DFT results

compound & space group & case & functional & remark & result \\
\hline
BaLi$_2$GeO$_4$ & I-42m, #121 & - & PBEsol & doubtful & harmonic mean of the directional hole effective masses 1.163 m₀ \\
MnS$_6$F$_2$ & C2/m, #12 & 2D sheet, 2 layers thick & r²SCAN+D3(BJ) & not the ground state & largest atomic spin magnetic moment 4.369 Bohr magnetons \\
gadolinium yttrium oxide (Gd$_3$YO$_6$) & R-3, #148 & aluminum-on-yttrium substitution (site 2 of 2), 1/4 substitution & PBEsol & - & total magnetic moment per cell 84 Bohr magnetons; largest atomic spin magnetic moment 6.850 Bohr magnetons \\
SrBiNO5 & P1 & Sn substituting for Bi, 1 in 4 & HSE06 & - & cell parameter a 5.693 angstrom; length of lattice vector b 5.839 angstrom; c lattice constant 7.860 angstrom; average bond length at the dopant site (4 nearest neighbors) 2.078 angstrom; volume change per atom -0.238 % \\
alpha-MoB2 & P6/mmm & - & HSE06 & - & electronic DOS in a window of about ±0.4 eV centered on the Fermi energy 0.394 states/eV per atom \\
Ta2Pd & Fmmm & (010) surface, 12.8 Å film & MACE-MPA-0 (machine-learned potential) & - & surface energy γ 2.19 J/m² \\
Pt$_2$TiSe$_3$Te$_3$ & P3m1, #156 & phosphorus-on-tellurium substitution (site 1 of 3), 1/12 substitution & BEEF-vdW & doubtful: it includes the strain energy of another functional's geometry & substitution energy E$_{sub}$ 0.51 eV \\
CrPO5 & P4/n & sheet, 1 layer & HISS & - & calculated bandgap energy 4.66 eV \\
GaCuCl$_2$I$_2$ & P1, #1 & - & r2SCAN & - & cell parameter a 6.077 angstrom; length of lattice vector b 6.114 angstrom; c lattice constant 6.523 angstrom \\
MgZr2Ir3 & P4/mmm & Ru substituting for Ir (next to 6 Ir, 4 Mg and 4 Zr), 1 in 12 & r2SCAN & - & substitution energy E$_{sub}$ 0.40 eV \\
Mn8Co & I4/mmm & - & PET-OMat-S (machine-learned potential) & not the ground state & G$_H$ 81.61 GPa; E$_{VRH}$ 191.8 GPa; elastic tensor component C$_{11}$ 241.1 GPa; elastic tensor component C$_{12}$ -26.16 GPa; elastic tensor component C$_{13}$ 74.77 GPa; elastic tensor component C$_{33}$ 157.1 GPa \\
K$_3$OBr & P4/mbm, #127 & - & HISS & - & calculated bandgap energy 2.78 eV \\
BiAlTe3 & P21/m & (010) surface, 12.4 Å film & HSE06 & - & ionization energy 5.63 eV \\
chromium aluminum selenide (CrAlSe$_3$) & Cmc2$_1$, #36 & - & HSE06 & doubtful: it includes the strain energy of another functional's geometry & enthalpy of formation -0.94 eV atom⁻¹ \\
tungsten molybdenum germanide (WMo$_2$Ge$_6$) & Fmmm, #69 & - & v2-sregTM & - & calculated bandgap energy 0.00 eV \\
Ga$_3$In$_3$P$_4$As$_2$ & Pmm2, #25 & neutral phosphorus antisite on the arsenic site (next to 4 In), 24-atom cell, μ$_i$ = μ$_i$(pure element) & LDA & doubtful: it includes the strain energy of another functional's geometry & ΔE$_f$ -0.05 eV \\
Ga$_7$As$_2$Sb$_5$ & Cm, #8 & tin-on-antimony substitution (site 5 of 5), 1/15 substitution & PBEsol & - & substitution energy E$_{sub}$ 0.59 eV \\
antiperovskite PtFe$_3$N & - & - & PBEsol+DMFT & - & long-time d-shell moment in the paramagnet (maximum over sites) 2.079 Bohr magnetons; maximum instantaneous local moment of a d shell 2.532 Bohr magnetons \\
intermetallic Fe$_2$PtAu & - & thin (110)-oriented layer, approx. thickness 8 Å, Ag instead of the outermost Au & r2SCAN & - & work function Φ 4.68 eV \\
La$_2$PoTe & P4/mmm, #123 & - & r2SCAN & - & calculated bandgap energy 0.00 eV \\
intermetallic LaYBi & P4/nmm, #129 & (100) face, d$_{slab}$ = 6.9 Å & LDA & - & calculated bandgap energy 0.00 eV \\
platinum silver telluride (Pt$_4$AgTe$_8$) & I-4m2, #119 & chlorine-on-tellurium substitution (4-fold site), 1/16 substitution & LAK & - & electronic DOS in a window of about ±0.4 eV centered on the Fermi energy 0.349 states/eV per atom \\
intermetallic Ni$_3$PdAu$_3$In$_2$ & Cm, #8 & - & r2SCAN & - & enthalpy of formation -0.11 eV atom⁻¹ \\
NbRu2Al & Fm-3m & Cd substituting for Al, 1 in 8 & r2SCAN & - & substitution energy E$_{sub}$ 2.64 eV \\